Simulation summary

1. 2H-MoSe$_{2}$ [P6$_{3}$/mmc]: full matrix elements in PBEsol, on HSE06's bands μ$_{h}$ from full matrix elements 150 cm2/V·s
2. monoclinic CdBe$_{5}$Se$_{6}$ [Cm], carriers: holes: full matrix elements in PBEsol, on HSE06's bands μ$_{h}$ from full matrix elements 140 cm2/V·s
3. hexagonal WMoTe$_{2}$Se$_{2}$ [P$\bar{6}$m2], carriers: holes: full matrix elements in PBEsol, on HSE06's bands μ$_{h}$ from full matrix elements 31 cm2/V·s
4. InGa3Se4 [P3m1], carriers: holes: full matrix elements in PBEsol, on HSE06's bands μ$_{h}$ from full matrix elements 99 cm2/V·s
5. tetragonal AgAlTe$_{2}$ [P$\bar{4}$m2], carriers: holes: full matrix elements in PBEsol, on HSE06's bands μ$_{h}$ from full matrix elements 330 cm2/V·s
6. cubic LiTaRhIn [F$\bar{4}$3m], carriers: holes: full matrix elements in PBEsol, on HSE06's bands μ$_{h}$ from full matrix elements 260 cm2/V·s
7. chalcopyrite ZnSiSb$_{2}$, carriers: holes: full matrix elements in PBEsol, on HSE06's bands μ$_{h}$ from full matrix elements 1400 cm2/V·s
8. monoclinic AgGaSi$_{2}$As$_{2}$P$_{2}$ [C2], carriers: holes: full matrix elements in PBEsol, on HSE06's bands μ$_{h}$ from full matrix elements 180 cm2/V·s
9. monoclinic ZnAs$_{2}$: full matrix elements in PBEsol, on HSE06's bands μ$_{h}$ from full matrix elements 160 cm2/V·s